Calculated properties

1. tetragonal MgLaLuO4 [No. 107], at 3 GPa: PBE calculated E_gap 2.91 eV
2. hexagonal ordered W0.25Mo0.75S2 [No. 187], -2% biaxial strain in the (0001) plane: PBE+D3(BJ) calculated E_gap 0.83 eV
3. hexagonal BN: HSE06@PBE calculated E_gap 4.82 eV; vs experiment: band gap = 5.96 eV (hexagonal, indirect)
4. orthorhombic HfSiO4 [No. 65], -1% biaxial strain in the (001) plane: r2SCAN+rVV10 calculated E_gap 2.47 eV; vs experiment: unstrained HfSiO4 (amorphous): band gap = 6.0 eV
5. tetragonal CdO [No. 136]: r²SCAN (remark: doubtful) calculated E_gap 0.16 eV; vs experiment: CdO (phase not stated): band gap = 0.84 eV (100 K, indirect, thermoreflectance)
6. β-Si3N4 [No. 176], at 10 GPa: HSE06@PBE calculated E_gap 5.94 eV; vs experiment: Si3N4 (amorphous) at ambient pressure: band gap = 5.0 eV (298 K)
7. trigonal WSiC2 [No. 156]: LDA calculated E_gap 0.00 eV
8. Bi4Sb2Te9, 2D sheet: HSE06 calculated E_gap 1.19 eV
9. NaClF2 [R-3m]: HSE06@PBE calculated E_gap 4.80 eV
10. cubic BaGd [No. 221], +2% biaxial strain in the (001) plane: PBE calculated E_gap 0.00 eV
11. rhombohedral Mo3Cr3Ga2 [No. 155]: PBEsol calculated E_gap 0.00 eV
12. trigonal Na6S5O [No. 157], +3.6% biaxial strain in the (0001) plane: PBEsol calculated E_gap 0.88 eV